{"formula": "RhPdAgIn", "sg": "F-43m", "xc": "r2SCAN meta-GGA", "mean Bader basin volume (Rh) [Å³]": 17.4, "mean Bader basin volume (Pd) [Å³]": 16.9, "mean Bader basin volume (Ag) [Å³]": 15.5, "mean Bader basin volume (In) [Å³]": 15.1}
{"formula": "AcPuPO2", "sg": "Cmcm", "xc": "r2SCAN meta-GGA", "mean Bader basin volume (Ac) [Å³]": 22.3, "mean Bader basin volume (Pu) [Å³]": 18.1, "mean Bader basin volume (P) [Å³]": 28.3, "mean Bader basin volume (O) [Å³]": 14.1}
{"formula": "Sc2Pt7Al12", "sg": "P-6", "xc": "r2SCAN meta-GGA", "mean Bader basin volume (Sc) [Å³]": 11.7, "mean Bader basin volume (Pt) [Å³]": 34.1, "mean Bader basin volume (Al) [Å³]": 6.7}
{"formula": "GaAlSe3", "sg": "Cmc21", "xc": "r2SCAN+rVV10", "mean Bader basin volume (Ga) [Å³]": 14.2, "mean Bader basin volume (Al) [Å³]": 5.8, "mean Bader basin volume (Se) [Å³]": 31.5}